r2SCAN+SOC predicts that W3Si5C8 (Cm, No. 8) has a mean density of states in a window of roughly ±0.4 eV centred on EF of 0.195 states/eV per atom.